First-principles data

When CdLi2SiSeTe3 in #8 is calculated with GGA-PBEsol, the θ_D from the mean sound velocity is 175.6 K.

We ran GGA-PBEsol on In2Co in #123 and found that its θ_D from the mean sound velocity is 311.4 K.

When RhYLi2O4 in #10 is calculated with GGA-PBEsol, the θ_D from the mean sound velocity is 471.2 K.

We ran GGA-PBEsol on PbZrHf2O8 in #82 and found that its θ_D from the mean sound velocity is 345.5 K.